Simulation summary

ZnCdTe2 [Pmc21, #26] was studied in LDA (remark: doubtful: it includes the strain energy of another functional's geometry), where its formation energy referenced to the P63mc phases of CdTe and ZnTe equals 6.746 meV atom⁻¹.